- CaLa₄As₅ in Immm, #71: r2SCAN+rVV10 volume-normalised absorption cross-section of a small spherical particle in water over 400–700 nm 12 μm²/μm³, volume-normalised absorption cross-section of a small spherical particle in water over 700–1350 nm 8.8 μm²/μm³
- Ba₂SrIn₂Sb₄ in C2/m, #12: r2SCAN+rVV10 volume-normalised absorption cross-section of a small spherical particle in water over 400–700 nm 8.8 μm²/μm³, volume-normalised absorption cross-section of a small spherical particle in water over 700–1350 nm 2.7 μm²/μm³
- TiNbVSn in F4̄3m, #216: r2SCAN meta-GGA volume-normalised absorption cross-section of a small spherical particle in water over 400–700 nm 7.6 μm²/μm³, volume-normalised absorption cross-section of a small spherical particle in water over 700–1350 nm 3.8 μm²/μm³
- Ca3Mg2In2 in Immm: r2SCAN meta-GGA volume-normalised absorption cross-section of a small spherical particle in water over 400–700 nm 28 μm²/μm³, volume-normalised absorption cross-section of a small spherical particle in water over 700–1350 nm 4.7 μm²/μm³
- Pt₃Cu₄Au in I4/mmm, #139: r2SCAN meta-GGA volume-normalised absorption cross-section of a small spherical particle in water over 400–700 nm 18 μm²/μm³, volume-normalised absorption cross-section of a small spherical particle in water over 700–1350 nm 4.3 μm²/μm³
- Zr5MnRu4 in P4/mmm: r2SCAN meta-GGA volume-normalised absorption cross-section of a small spherical particle in water over 400–700 nm 11 μm²/μm³, volume-normalised absorption cross-section of a small spherical particle in water over 700–1350 nm 4.7 μm²/μm³
- ScZr5N4 in C2/m: r2SCAN meta-GGA volume-normalised absorption cross-section of a small spherical particle in water over 400–700 nm 19 μm²/μm³, volume-normalised absorption cross-section of a small spherical particle in water over 700–1350 nm 6.3 μm²/μm³
- Ca2Rh2InSn3 in Cm: r2SCAN meta-GGA volume-normalised absorption cross-section of a small spherical particle in water over 400–700 nm 19 μm²/μm³, volume-normalised absorption cross-section of a small spherical particle in water over 700–1350 nm 7.7 μm²/μm³
- Ti₆Sn₂Sb in P6̄2m, #189: r2SCAN meta-GGA volume-normalised absorption cross-section of a small spherical particle in water over 400–700 nm 17 μm²/μm³, volume-normalised absorption cross-section of a small spherical particle in water over 700–1350 nm 4.8 μm²/μm³
- MgIr2Zn6 in R-3m: r2SCAN meta-GGA volume-normalised absorption cross-section of a small spherical particle in water over 400–700 nm 14 μm²/μm³, volume-normalised absorption cross-section of a small spherical particle in water over 700–1350 nm 6.3 μm²/μm³
- Ba2In3Ga4Sn in P-4m2: r2SCAN meta-GGA volume-normalised absorption cross-section of a small spherical particle in water over 400–700 nm 12 μm²/μm³, volume-normalised absorption cross-section of a small spherical particle in water over 700–1350 nm 4.3 μm²/μm³
- Ca₂Ni₂P in C2/c, #15: r2SCAN meta-GGA volume-normalised absorption cross-section of a small spherical particle in water over 400–700 nm 21 μm²/μm³, volume-normalised absorption cross-section of a small spherical particle in water over 700–1350 nm 5.6 μm²/μm³
- YPd2Si in Pnma: r2SCAN meta-GGA volume-normalised absorption cross-section of a small spherical particle in water over 400–700 nm 17 μm²/μm³, volume-normalised absorption cross-section of a small spherical particle in water over 700–1350 nm 5.0 μm²/μm³
- Sc₃Pd₇ in C2/m, #12: r2SCAN meta-GGA volume-normalised absorption cross-section of a small spherical particle in water over 400–700 nm 11 μm²/μm³, volume-normalised absorption cross-section of a small spherical particle in water over 700–1350 nm 5.4 μm²/μm³
- SrRhIrSn₂ in P4/nmm, #129: r2SCAN meta-GGA volume-normalised absorption cross-section of a small spherical particle in water over 400–700 nm 26 μm²/μm³, volume-normalised absorption cross-section of a small spherical particle in water over 700–1350 nm 5.3 μm²/μm³
- LaNi₅Si₂ in Immm, #71: r2SCAN meta-GGA volume-normalised absorption cross-section of a small spherical particle in water over 400–700 nm 20 μm²/μm³, volume-normalised absorption cross-section of a small spherical particle in water over 700–1350 nm 4.6 μm²/μm³
- Sc8CO3N4 in R-3m: r2SCAN meta-GGA volume-normalised absorption cross-section of a small spherical particle in water over 400–700 nm 12 μm²/μm³, volume-normalised absorption cross-section of a small spherical particle in water over 700–1350 nm 28 μm²/μm³
- Bi₈S₃ in R3̄m, #166: r2SCAN+rVV10 volume-normalised absorption cross-section of a small spherical particle in water over 400–700 nm 7.8 μm²/μm³, volume-normalised absorption cross-section of a small spherical particle in water over 700–1350 nm 3.8 μm²/μm³
- TaNiPtZn in F4̄3m, #216: r2SCAN meta-GGA volume-normalised absorption cross-section of a small spherical particle in water over 400–700 nm 12 μm²/μm³, volume-normalised absorption cross-section of a small spherical particle in water over 700–1350 nm 6.9 μm²/μm³
- Cs₃Ag₂HgCl₉ in P3̄m1, #164: r2SCAN+rVV10 volume-normalised absorption cross-section of a small spherical particle in water over 400–700 nm 4.9 μm²/μm³, volume-normalised absorption cross-section of a small spherical particle in water over 700–1350 nm 33 μm²/μm³
- Ba₂RhPtGe in P4/nmm, #129: r2SCAN meta-GGA volume-normalised absorption cross-section of a small spherical particle in water over 400–700 nm 15 μm²/μm³, volume-normalised absorption cross-section of a small spherical particle in water over 700–1350 nm 8.7 μm²/μm³
- Li₂Mg₂NiPtIn₂ in P4̄m2, #115: r2SCAN meta-GGA volume-normalised absorption cross-section of a small spherical particle in water over 400–700 nm 30 μm²/μm³, volume-normalised absorption cross-section of a small spherical particle in water over 700–1350 nm 4.7 μm²/μm³
- Ag₂ZrIn in Fm3̄m, #225: r2SCAN meta-GGA volume-normalised absorption cross-section of a small spherical particle in water over 400–700 nm 14 μm²/μm³, volume-normalised absorption cross-section of a small spherical particle in water over 700–1350 nm 6.5 μm²/μm³
- RhIr in I4₁/amd, #141: r2SCAN meta-GGA volume-normalised absorption cross-section of a small spherical particle in water over 400–700 nm 6.4 μm²/μm³, volume-normalised absorption cross-section of a small spherical particle in water over 700–1350 nm 1.6 μm²/μm³